{"compound": "monoclinic lanthanum oxyorthosilicate", "system": "barium-for-lanthanum substitution (BaLa) (7-fold site), 1 in 8", "method": "DFT (PBEsol)", "ΔE_sub [eV]": 4.2}
{"compound": "CaLa2ThN4", "space_group": "I4/mmm", "system": "Lu substituting for Th, 1 in 4", "method": "PET-OMat-S (machine-learned potential)", "ΔE_sub [eV]": 1.1}
{"compound": "CrMn3S6", "space_group": "R-3, rhombohedral", "system": "lead-for-manganese substitution (PbMn) (site 2 of 2), 1 in 9", "method": "PET-OMat-S (machine-learned potential)", "ΔE_sub [eV]": 2.2}
{"compound": "Al2SnWO8", "space_group": "Cm", "system": "Sb substituting for Sn, 1 in 4", "method": "hybrid DFT (HSE06)", "ΔE_sub [eV]": 1.0}
{"compound": "Pd3Se2", "space_group": "R3", "system": "P substituting for Se, 1 in 14", "method": "DFT (r2SCAN)", "ΔE_sub [eV]": -0.2}
{"compound": "TaW7", "space_group": "Pm-3, cubic", "system": "hafnium-for-tantalum substitution (HfTa), 1 in 8", "method": "hybrid DFT (HSE06)", "ΔE_sub [eV]": 1.1}
{"compound": "Ge2Si5C", "space_group": "Cm, monoclinic", "system": "tin-for-silicon substitution (SnSi) (site 4 of 5), 1 in 30", "method": "PET-MAD-S 1.6 (machine-learned potential)", "ΔE_sub [eV]": 0.2}
{"compound": "La5Ni5Cu2", "space_group": "C2/m, monoclinic", "system": "calcium-for-lanthanum substitution (CaLa) (11-fold site), 1 in 15", "method": "DFT (PBEsol)", "ΔE_sub [eV]": 0.5}
{"compound": "Zr3Pt2AuAl3", "space_group": "P31m, trigonal", "system": "palladium-for-platinum substitution (PdPt), 1 in 6", "method": "MACE-MPA-0 (machine-learned potential)", "remark": "doubtful: it relaxed to a cell whose proportions differ from the given one's by over 8%", "ΔE_sub [eV]": 0.9}
{"compound": "Mn2HfWO8", "space_group": "Cmmm, orthorhombic", "system": "nitrogen-for-oxygen substitution (NO) (next to 2 Mn and 1 W), 1 in 16", "method": "DFT (PBEsol)", "remark": "not the ground state", "ΔE_sub [eV]": 2.9}
{"compound": "SrPtGa3", "space_group": "C2/c, monoclinic", "system": "silicon-for-gallium substitution (SiGa) (5-fold site), 1 in 18", "method": "DFT (PBEsol)", "ΔE_sub [eV]": -0.2}
{"compound": "Ir3Co", "space_group": "P-6m2", "system": "Ru substituting for Co, 1 in 9", "method": "DFT-LDA", "remark": "doubtful: it includes the strain energy of another functional's geometry", "ΔE_sub [eV]": 0.0}